When Zr2ON2 (P1) is calculated with r²SCAN, the h⁺ polaron eff. mass is 2.7 m₀.
When a Pd2Ge(10-10)/AlF3(01-12) stack is calculated with r²SCAN+rVV10 (remark: this method failed a lab check: work of separation), the work of separation (WoS) is 0.34 J/m^2.
When holes in Cu2SnO3 (Imm2) is calculated with HSE06 + SOC, the thermoelectric power (TEP) at 900 K with doping of 1e+18 per cubic centimetre is -26 uV/K, the thermoelectric power (TEP) at 900 K with doping of 1e+19 per cubic centimetre is -25 uV/K, the thermoelectric power (TEP) at 900 K with doping of 1e+20 per cubic centimetre is -10 uV/K and the thermoelectric power (TEP) at 900 K with doping of 1e+21 per cubic centimetre is 75 uV/K.
When Ca5Ga2Si (I4/mcm) is calculated with r²SCAN, the EFG tensor eigenvalue Vzz for Ga is -6.97 ×10²¹ V/m², the EFG asymmetry parameter η at the Ga site is 0.31, the magnitude of CQ(Ga) is 28.8 MHz, the highest pure quadrupole resonance frequency of gallium is 14.6 MHz, the EFG tensor eigenvalue Vzz for Si is 0.07 ×10²¹ V/m² and the EFG asymmetry parameter η at the Si site is 0.00.